AgTlVF6 [F-43m] / PET-OMat-S (machine-learned potential) / lowest optical phonon frequency at Γ (imaginary shown as negative) 30.33 cm⁻¹
Zn$_4$Hg$_3$Se$_3$Te$_4$ [R3m, No. 160] / PET-OMAD-S (machine-learned potential) / lowest optical phonon frequency at Γ (imaginary shown as negative) 14.22 cm⁻¹
InGaAl8As4P6 [Pm, no. 6] / DFT (PBEsol) / lowest optical phonon frequency at Γ (imaginary shown as negative) 49.25 cm⁻¹ / photon energy at which the absorption coefficient reaches 10 μm⁻¹ 2.756 eV / reflectance at 589 nm 32.37 % / real part of the complex refractive index at 589 nm 3.639 / extinction coefficient k at 589 nm 0.038 / real part of the complex refractive index at 193 nm 1.168
La$_2$BiAs [P4/mmm, No. 123] / DFT (PBEsol) / lowest optical phonon frequency at Γ (imaginary shown as negative) 59.44 cm⁻¹
Fe$_3$CuPtNi$_7$ [Pmmm, No. 47] / SevenNet-0 (machine-learned potential) / lowest optical phonon frequency at Γ (imaginary shown as negative) 64.28 cm⁻¹
NiPd$_3$ [Cmmm, No. 65] / r2SCAN meta-GGA / lowest optical phonon frequency at Γ (imaginary shown as negative) 68.68 cm⁻¹
AuAlSe$_2$ [R$\bar{3}$m, No. 166] / PET-OMAD-S (machine-learned potential) / lowest optical phonon frequency at Γ (imaginary shown as negative) 72.57 cm⁻¹
Mg3LiAg2 [P4/mmm] / DFT (PBEsol) / lowest optical phonon frequency at Γ (imaginary shown as negative) 79.79 cm⁻¹ / reflectance at 589 nm 66.09 % / real part of the complex refractive index at 589 nm 2.344 / extinction coefficient k at 589 nm 4.058 / real part of the complex refractive index at 193 nm 0.479 / extinction coefficient k at 193 nm 1.236
Ir$_3$PdNi$_4$ [Pmm2, No. 25] / PET-OMat-S (machine-learned potential) / lowest optical phonon frequency at Γ (imaginary shown as negative) 50.72 cm⁻¹
BaAuZn$_2$Ga [I4mm, No. 107] / DFT (PBEsol) / lowest optical phonon frequency at Γ (imaginary shown as negative) 51.67 cm⁻¹
Li5AgCu [Imm2] / MACE-MPA-0 (machine-learned potential) / lowest optical phonon frequency at Γ (imaginary shown as negative) 26.71 cm⁻¹
MgTaPt$_2$ [Fm$\bar{3}$m, No. 225] / MACE-MPA-0 (machine-learned potential) / lowest optical phonon frequency at Γ (imaginary shown as negative) 25.00 cm⁻¹
C$_7$H$_{12}$Cl$_6$N$_6$O$_6$ [C2, No. 5], P = 2 GPa / r²SCAN+D3(BJ) / lowest optical phonon frequency at Γ (imaginary shown as negative) 54.18 cm⁻¹
K$_2$TaNbO$_6$ [Cm, No. 8], uniaxially strained by +2% along [001] / DFT (PBEsol) / lowest optical phonon frequency at Γ (imaginary shown as negative) 82.87 cm⁻¹ / average high-frequency dielectric constant 5.372 / direction-averaged n(0) 2.318; vs observed: KTa0.5Nb0.5O3 (alloy): refractive index = 2.275 (film, at 488 nm)
CsInAs [C2/m, No. 12] / MACE-MPA-0 (machine-learned potential) / lowest optical phonon frequency at Γ (imaginary shown as negative) 46.23 cm⁻¹
Fe3Ru2Pt4Ni3 [P2/m] / PET-OMat-S (machine-learned potential) (remark: not the ground state) / lowest optical phonon frequency at Γ (imaginary shown as negative) 79.41 cm⁻¹